Simulation summary

Q: What does DFT-HSE06 give for N on O's site next to N on O's site in MgO [Fm-3m] (charge +1, spin 1/2, about D2h symmetry, nucleus: Mg with 4 O at 1.95 to 2.20 Å and 2 N at 1.97 Å, 1.97 Å from the atom with the most spin, mean of 2 alike) (remark: this charge is never the stable one; the isotropic part lacks core polarization)?
A: The ²⁵Mg isotropic hyperfine coupling constant is 2.12 MHz and the axial component b of the ²⁵Mg hyperfine tensor (A∥ = A_iso + 2b) is -0.28 MHz.